DFT results

With r²SCAN, of the electrons alone, at long wavelengths, we obtain for TiMoB2O8 in #119 a refractive index of 2.619 and a birefringence of 0.039.